{"compound": "slab model of the orthorhombic Pca21 HfO2 (011) surface (free-standing, 8 cation layers)", "system": "polar axis c, with 1 × (F⁻ added on the positive face and H⁺ added on the negative face) per 37 Å² cell", "method": "r2SCAN+rVV10", "remark": "not checked against measurements", "(d_1,2 − d_bulk)/d_bulk for cation planes numbered from the +P face [%]": -21.8, "(d_2,3 − d_bulk)/d_bulk for cation planes numbered from the +P face [%]": 10.6, "(d_3,4 − d_bulk)/d_bulk for cation planes numbered from the +P face [%]": -3.1, "(d_4,5 − d_bulk)/d_bulk for cation planes numbered from the +P face [%]": 2.4, "(d_5,6 − d_bulk)/d_bulk for cation planes numbered from the +P face [%]": -2.2, "(d_6,7 − d_bulk)/d_bulk for cation planes numbered from the +P face [%]": 4.7}